* cubic Nb in No. 229, defect pair of interstitial carbon and a vacancy: DFT-PBEsol (remark: not checked against measurements) ΔEf relative to the most stable C site 2.88 eV
* trigonal Cu2Al3 intermetallic in No. 164, interstitial carbon, displacing one Cu atom from its lattice site: RPBE (remark: not checked against measurements; a lower pair with a displaced host atom isn't counted) formation energy relative to the most stable C site in the extreme Cu-rich limit, where a native defect has zero formation energy 0.30 eV, formation energy relative to the most stable C site in the extreme Al-rich limit, where a native defect has zero formation energy 0.59 eV, E_f − E_f,min for C sites at mid-range chemical potentials 0.43 eV
* tetragonal Ru2Al3 intermetallic in No. 139, defect pair of interstitial carbon and a vacancy on the ruthenium sublattice: DFT-r2SCAN (remark: not checked against measurements; a lower pair with a displaced host atom isn't counted; only metastable, as the same atoms are lower as a pair) formation energy relative to the most stable C site in the extreme Ru-rich limit, where a native defect has zero formation energy 3.60 eV, formation energy relative to the most stable C site in the extreme Al-rich limit, where a native defect has zero formation energy 0.87 eV, E_f − E_f,min for C sites at mid-range chemical potentials 1.93 eV
* Al2La in Fd-3m, interstitial C next to a vacancy of Al: DFT-r2SCAN (remark: not checked against measurements; probably only metastable against splitting into two defects) formation energy relative to the most stable C site in the extreme Al-rich limit, where a native defect has zero formation energy 2.39 eV, formation energy relative to the most stable C site in the extreme La-rich limit, where a native defect has zero formation energy 0.81 eV, E_f − E_f,min for C sites at mid-range chemical potentials 1.47 eV